First-principles data

| Crystal | Symmetry | System | Theory | Result |
|---|---|---|---|---|
| WB | - | (100) film, about 10 Å thick, with Mo for the outermost W | r²SCAN | density of states within about 0.2 eV of the Fermi level 0.471 states/eV per atom |
| MgSc2Zn | P4/mmm | (110) surface, 4.7 Å film | HSE06 | density of states within about 0.2 eV of the Fermi level 0.519 states/eV per atom |
| Pd₃NiCu₂ | P4/mmm, No. 123 | neutral nitrogen interstitial (Nᵢ), simulation box of 24 atoms | HSEsol | net spin moment of the cell 2.753 μB; largest spin moment on one atom 1.290 μB |
| HfSnS3Se | Imm2 | (110) surface, 10.4 Å film | LDA | electron affinity 5.21 eV |